Calculated properties

1. ordered SnTeS0.25Se0.75 (space group Cm, No. 8): HSE06 hybrid DFT calculated band gap 0.0 eV
2. PbS2 (space group Pnnm, No. 58): HISS calculated smallest direct gap 2.000 eV
3. VCrIr3Ni3 (space group P-6m2, No. 187): r2SCAN meta-GGA (remark: doubtful: two programs disagree under PBEsol) largest spin moment on one atom 2.436 μB
4. MgZnYSi2 (space group Pmmm): SCAN (remark: doubtful: the cell and its end members may not have kept one structure) energy of mixing from Mg2YSi2 and Zn2YSi2 in the P4/mmm structure -23.53 meV/atom
5. AlInWO6 (space group P312, No. 149), +1% biaxial strain in the (10-10) plane: HSE06 hybrid DFT calculated band gap 3.7 eV
6. VPdNi2Ge2 (space group P4mm, No. 99), at 5 GPa: MS-PBEl volume 13 Å³/atom
7. Zr2TiSb (space group P4/mmm, No. 123): WC calculated band gap 0.0 eV
8. ScMoN3 (space group Ama2): DFT (PBEsol) bulk modulus 144 GPa